Crystal & Space group & System & Method & Remark & Result \\
\hline
TiWCAs & P-6m2, hexagonal & - & rVV10 & - & DOS within ~0.2 eV of E_F 0.441 states/eV per atom \\
ordered Mo0.25W0.75 & Immm, orthorhombic & - & SCAN+rVV10 & - & DOS within ~0.2 eV of E_F 0.452 states/eV per atom; mean carrier speed at the Fermi energy 7.851 10⁵ m/s \\
rutile niobium dioxide & - & - & r²SCAN & - & DOS within ~0.2 eV of E_F 0.453 states/eV per atom \\
In2Al & P4/mmm, tetragonal & - & AM05 & - & DOS within ~0.2 eV of E_F 0.438 states/eV per atom \\
InCu2Sb & R-3m, rhombohedral & - & r²SCAN & - & DOS within ~0.2 eV of E_F 0.375 states/eV per atom; mean carrier speed at the Fermi energy 11.16 10⁵ m/s \\
VSTe & P3m1, trigonal & - & rVV10+SOC & - & DOS within ~0.2 eV of E_F 0.832 states/eV per atom; maximum atom-resolved spin moment 1.200 μB; magnitude of the largest atomic orbital magnetic moment 0.021 μB \\
TiAlO3 & R-3, rhombohedral & - & r2SCAN+rVV10 & - & DOS within ~0.2 eV of E_F 0.386 states/eV per atom; near-E_F spin polarization 100 %; maximum atom-resolved spin moment 0.726 μB \\
MgPt2Ni & Cmmm, orthorhombic & - & PBEsol & - & DOS within ~0.2 eV of E_F 0.992 states/eV per atom; mean carrier speed at the Fermi energy 3.572 10⁵ m/s; shear modulus (VRH average) 81.39 GPa; E_Hill 213.5 GPa; maximum atom-resolved spin moment 0.041 μB; ν_VRH 0.312 \\
ScZrSnN & P-6m2, hexagonal & with the lattice vectors of ScTiSnN & HISS & - & DOS within ~0.2 eV of E_F 0.225 states/eV per atom \\
HfWRuC & P-6m2 & - & HSE06 & - & DOS within ~0.2 eV of E_F 0.373 states/eV per atom \\
TaZn2Al & P4/mmm, tetragonal & - & HISS+SOC & - & DOS within ~0.2 eV of E_F 0.169 states/eV per atom \\
2H-niobium diselenide & - & under biaxial strain of +4.5% in the (0001) plane & r2SCAN+D3(BJ) & - & DOS within ~0.2 eV of E_F 1.065 states/eV per atom; strain energy 51.27 meV per atom; mean in-plane stress (negative in compression) 7.524 GPa \\
V2Ru3Zn & P4/mmm, tetragonal & ε_[001] = -1.6%, uniaxial & r²SCAN & - & DOS within ~0.2 eV of E_F 0.629 states/eV per atom; strain energy 2.904 meV per atom; uniaxial stress σ (positive in tension) -4.367 GPa \\
Ta2PdSi2 & Immm, orthorhombic & - & PBEsol & - & DOS within ~0.2 eV of E_F 0.289 states/eV per atom; shear modulus (VRH average) 115.1 GPa; E_Hill 294.6 GPa; ν_VRH 0.280; speed of sound (longitudinal, polycrystalline) 5.668 km s⁻¹; transverse acoustic velocity v_T in polycrystalline form 3.133 km s⁻¹ \\
2H-TaS2 & P63/mmc & +3% uniaxial strain along [1-100] & r2SCAN+D3(BJ) & - & DOS within ~0.2 eV of E_F 0.778 states/eV per atom; strain energy 9.881 meV per atom; uniaxial stress σ (positive in tension) 5.526 GPa \\
Zn2Si & P-3m1, trigonal & with the lattice vectors of Zn2Ga & HSE06 & doubtful: the k-mesh, or the interpolation on it, may be too coarse & DOS within ~0.2 eV of E_F 0.299 states/eV per atom; mean carrier speed at the Fermi energy 11.71 10⁵ m/s \\